* CH3CHCHCH2 adsorbed on Ru(10-11): rev-vdW-DF2 shortest C–Ru bond length between adsorbate and surface 2.13 angstrom, shortest H–Ru bond length between adsorbate and surface 1.90 angstrom, d$_{max}$(C-H) within the adsorbate 1.17 angstrom, longest C-C bond length in the adsorbate 1.52 angstrom